Simulation summary

When Gd4P3Sb in Cmmm is calculated with PBEsol, the volume is 24.2 Å³ per atom.
We ran PBEsol on Ge4SnC3 in P3m1 and found that its calculated band gap is 0.00 eV.
When In3GaTeS3 in Pm (+1.5% biaxial strain in the (001) plane) is calculated with PBEsol (remark: doubtful), the mean electronic relative permittivity is 12.34 and the long-wavelength refractive index (mean over directions) is 3.512.
When ZrCu2Ni2Ga in Imm2 (+1% biaxial strain in the (001) plane, other dimensions held) is calculated with PET-OMat-S (machine-learned potential), the energy relative to the unstrained cell is 2.617 meV/atom and the mean in-plane stress, positive in tension is 3.001 GPa.
When In5P4Sb in Cm is calculated with r2SCAN (remark: doubtful), the hole mass (harmonic mean over directions) is 0.118 m_e.
When CaN6 in Fddd is calculated with HSE06, the volume is 13.4 Å³ per atom.
When LaPtIn3 in I4mm (-1% biaxial strain in the (001) plane) is calculated with r²SCAN+D3(BJ)-ATM+SOC, the volume is 24.4 Å³ per atom.
When Au2Ni3AgIn2 in C222 is calculated with vdW-DF2, the density of states within about 0.2 eV of the Fermi level is 0.655 states/eV per atom.
When Sc2Te2Se in Cc (+1.5% shear strain between [010] and [001]) is calculated with DSH, the calculated smallest direct gap is 1.541 eV.
When Mo2WH3 in Cmcm is calculated with RPA@r²SCAN, the energy of mixing from WH and MoH in the P63/mmc structure is 10.19 meV/atom.
We ran PET-OMat-S (machine-learned potential) on MoO3 in P63 (+1.2% biaxial strain in the (10-10) plane) and found that its energy relative to the unstrained cell is 1.945 meV/atom and its mean in-plane stress, positive in tension is 1.959 GPa.
We ran r²SCAN+D3(BJ) on Hf2Te5Se in Pm and found that its density is 7.886 g/cm³, its mean distance to the nearest neighbour is 2.791 Å, its lattice constant a is 5.807 Å, its lattice constant b is 3.901 Å, its lattice constant c is 10.09 Å and its β of the conventional cell is 98.45 °.